Computed values

HSE06 on r2SCAN geometries run on single Zn interstitial in low-density amorphous SiO2, energetically preferred site of each cell, arithmetic mean over cells (remark: not checked against measurements; the glass is a bond-switching model) finished: transition level ε(0/+2) measured from the VBM = 3.05 eV
HISS run on wurtzite gallium mononitride (P63mc), O in an interstitial position, spin magnetic moments of 1 and 0 μB in charge states -1 and -2, respectively, metastable in charge state -2 (remark: one charge is never the lowest (negative U); this method missed its lab check) finished: transition level ε(-2/-1) measured from the VBM = 2.96 eV, transition level ε(-2/-1) measured down from the CBM = 1.10 eV
DD-RSH-CAM run on 4H-carborundum, substitutional Ni on the Si site, at the 2b Wyckoff position with 4 C nearest neighbours, average distance 1.89 Å (remark: less sure for a partly filled d or f shell; this method missed its lab check) finished: transition level ε(0/+1) measured from the VBM = 0.45 eV, transition level ε(0/+1) measured down from the CBM = 2.89 eV, transition level ε(-1/0) measured from the VBM = 0.77 eV, transition level ε(-1/0) measured down from the CBM = 2.56 eV, transition level ε(-2/-1) measured from the VBM = 1.94 eV, transition level ε(-2/-1) measured down from the CBM = 1.40 eV
rev-vdW-DF2 run on Sn_W-V_Se defect pair in a free-standing 2H-WSe2 monolayer (remark: such values missed their lab check) finished: transition level ε(-2/-1) measured from the VBM = 1.67 eV, transition level ε(-2/-1) measured down from the CBM = -0.07 eV, CTL (-1/-2) w.r.t. vacuum = -3.65 eV
DD-RSH-CAM run on wurtzite CdSe (P63mc), Ti on Cd's site (remark: spin-orbit coupling matters here, and is left out; less sure for a partly filled d or f shell; this method missed its lab check) finished: transition level ε(+1/+2) measured from the VBM = 0.34 eV, transition level ε(+1/+2) measured down from the CBM = 1.77 eV, transition level ε(0/+1) measured from the VBM = 1.50 eV, transition level ε(0/+1) measured down from the CBM = 0.60 eV [measured: CdSe (P63mc): defect level above the valence band 1.69 eV (for Ti, donor (0/+), substitutional on cation site)]
HSE06 hybrid DFT run on zinc-blende GaP (F-43m), Ru on Ga's site (remark: less sure for a partly filled d or f shell) finished: transition level ε(0/+1) measured from the VBM = 0.74 eV, transition level ε(0/+1) measured down from the CBM = 1.52 eV, transition level ε(-1/0) measured from the VBM = 1.36 eV, transition level ε(-1/0) measured down from the CBM = 0.90 eV
HSE06 hybrid DFT run on a vacancy of Te in free-standing monolayer 2H-MoTe2 (remark: such values missed their lab check) finished: transition level ε(-1/0) measured from the VBM = 1.04 eV, transition level ε(-1/0) measured down from the CBM = 0.53 eV, CTL (0/-1) w.r.t. vacuum = -4.18 eV
r2SCAN meta-GGA run on wurtzite aluminium nitride (P63mc), defect pair of substitutional O on the N site and substitutional Y on the Al site, global-minimum configuration found for each charge state (remark: not checked against measurements) finished: transition level ε(-1/+1) measured from the VBM = 4.48 eV, pressure derivative of the (+1/-1) level position above the valence-band maximum = 21 meV/GPa, d[E_C − ε(+1/-1)]/dP = 21 meV/GPa
DD-RSH-CAM run on monoclinic zirconium(IV) oxide, Mn in an interstitial position (remark: a lower state may be missing; not converged with the cell's size; less sure for a partly filled d or f shell; an unsure finite-size correction; the carriers may be the host's own; a charge may not be stable; this method missed its lab check) finished: transition level ε(+3/+5) measured from the VBM = 0.69 eV, transition level ε(+3/+5) measured down from the CBM = 5.60 eV
HSE06 hybrid DFT run on monoclinic hafnium(IV) oxide (P21/c), Pd in an interstitial position (remark: a lower state may be missing; less sure for a partly filled d or f shell; a charge may not be stable; the host's gap may be too narrow; this method missed its lab check) finished: transition level ε(+1/+2) measured from the VBM = 2.94 eV, transition level ε(+1/+2) measured down from the CBM = 2.75 eV, transition level ε(0/+1) measured from the VBM = 3.15 eV, transition level ε(0/+1) measured down from the CBM = 2.53 eV
HSE06 hybrid DFT run on Au adsorbed on free-standing single-layer SnO (remark: such values missed their lab check) finished: transition level ε(0/+1) measured from the VBM = 1.64 eV, transition level ε(0/+1) measured down from the CBM = 2.35 eV, CTL (+1/0) w.r.t. vacuum = -4.46 eV, transition level ε(-1/0) measured from the VBM = 1.92 eV, transition level ε(-1/0) measured down from the CBM = 2.07 eV, CTL (0/-1) w.r.t. vacuum = -4.18 eV
DD-RSH-CAM + a hydrogenic model with r2SCAN's band mass run on wurtzite zinc monoxide, substitutional F on the O site (remark: the host's gap may be too wide; this method missed its lab check) finished: transition level ε(0/+1) measured from the VBM = 3.91 eV, transition level ε(0/+1) measured down from the CBM = 0.03 eV
r2SCAN meta-GGA run on N on O's site in amorphous In-Ga-Zn oxide (In:Ga:Zn = 2:1:1), at an O site originally bonded to Zn at 1.98 Å, In at 2.07 Å, In at 2.15 Å, In at 2.28 Å (remark: a learned potential made the glass; not checked against measurements, and a related check on crystals missed; one site in one model) finished: transition level ε(-1/+1) measured from the VBM = 0.77 eV
G0W0@r2SCAN + r2SCAN relaxation energies run on rock-salt magnesium monoxide, Al in an interstitial position (remark: a lower state may be missing; an unsure finite-size correction; the host's gap may be too narrow; not converged with the cell's size; not checked against measurements) finished: transition level ε(+2/+3) measured from the VBM = 5.41 eV
r2SCAN+rVV10 run on Au on S's site in free-standing monolayer 1T-SnS2 (remark: depends on the cell's size; such values missed their lab check) finished: transition level ε(-1/0) measured from the VBM = 2.17 eV, transition level ε(-1/0) measured down from the CBM = -0.21 eV, CTL (0/-1) w.r.t. vacuum = -4.95 eV
r2SCAN with HSE06 band edges run on dizinc stannate (Zn2SnO4) (P4122), substitutional Sb on the Zn site, 4c Wyckoff site, 4 O neighbors, mean distance 1.99 Å (remark: a charge may not be stable; the host's gap may be too narrow) finished: transition level ε(+1/+2) measured from the VBM = 1.77 eV, transition level ε(+1/+2) measured down from the CBM = 1.50 eV
G0W0@r2SCAN + r2SCAN relaxation energies run on HfZrO4 (Cmmm), interstitial Ti (remark: a lower state may be missing; less sure for a partly filled d or f shell; a charge may not be stable; the host's gap may be too narrow; not converged with the cell's size; not checked against measurements) finished: transition level ε(0/+1) measured from the VBM = 4.92 eV, transition level ε(-1/0) measured from the VBM = 4.93 eV
HSE06 hybrid DFT run on Y3Al5O12 garnet, B in an interstitial position (remark: a lower state may be missing; a charge may not be stable; the host's gap may be too narrow; this method missed its lab check) finished: transition level ε(0/+1) measured from the VBM = 5.39 eV, transition level ε(0/+1) measured down from the CBM = 0.90 eV, transition level ε(-1/0) measured from the VBM = 5.61 eV, transition level ε(-1/0) measured down from the CBM = 0.68 eV
DD-r2SCAN run on bixbyite diindium trioxide, substitutional Hg on the In site, global-minimum configuration found for each charge state (remark: not checked against measurements) finished: transition level ε(0/+1) measured from the VBM = 1.26 eV, pressure derivative of the (+1/0) level position above the valence-band maximum = 5 meV/GPa, d[E_C − ε(+1/0)]/dP = 30 meV/GPa
dielectric-dependent range-separated hybrid r2SCAN run on vacancy of Se beside a vacancy of Se in free-standing monolayer PdSe2 (pentagonal) (remark: such values missed their lab check) finished: transition level ε(0/+1) measured from the VBM = 0.74 eV, transition level ε(0/+1) measured down from the CBM = 2.06 eV, CTL (+1/0) w.r.t. vacuum = -5.56 eV, transition level ε(-1/0) measured from the VBM = 1.96 eV, transition level ε(-1/0) measured down from the CBM = 0.84 eV, CTL (0/-1) w.r.t. vacuum = -4.33 eV
r2SCAN+rVV10 with HSE06 band edges run on hexagonal boron nitride, substitutional Ir on the B site (remark: spin-orbit coupling matters here, and is left out; less sure for a partly filled d or f shell; the host's gap may be too narrow) finished: transition level ε(0/+1) measured from the VBM = 1.59 eV, transition level ε(0/+1) measured down from the CBM = 3.93 eV, transition level ε(-1/0) measured from the VBM = 3.80 eV, transition level ε(-1/0) measured down from the CBM = 1.72 eV
dielectric-dependent range-separated hybrid r2SCAN run on Re_Mo in free-standing monolayer 2H-MoS2 (remark: depends on the cell's size; such values missed their lab check) finished: transition level ε(0/+1) measured from the VBM = 1.84 eV, transition level ε(0/+1) measured down from the CBM = 0.91 eV, CTL (+1/0) w.r.t. vacuum = -4.82 eV
r2SCAN+rVV10 with HSE06 band edges run on 2H-molybdenum(IV) selenide (P63/mmc), substitutional Mg on the Mo site finished: transition level ε(-1/0) measured from the VBM = 0.35 eV, transition level ε(-1/0) measured down from the CBM = 1.05 eV, transition level ε(-2/-1) measured from the VBM = 0.99 eV, transition level ε(-2/-1) measured down from the CBM = 0.41 eV
r2SCAN meta-GGA run on α-aluminum(III) oxide (R-3c), Au in an interstitial position, spin magnetic moments of 0 and 1 μB in charge states +1 and 0, respectively, metastable in charge state 0 (remark: one charge is never the lowest (negative U); it has rearranged away from the named sites; this method missed its lab check) finished: transition level ε(0/+1) measured from the VBM = 6.30 eV, transition level ε(0/+1) measured down from the CBM = 0.85 eV